* AlZn6PtBa2 (space group R-3m, No. 166): r2SCAN meta-GGA imaginary part of the interband dielectric function at 0.5 eV 86, imaginary part of the interband dielectric function at 0.75 eV 52, imaginary part of the interband dielectric function at 1 eV 29, imaginary part of the interband dielectric function at 1.25 eV 27, imaginary part of the interband dielectric function at 1.5 eV 29, imaginary part of the interband dielectric function at 2 eV 20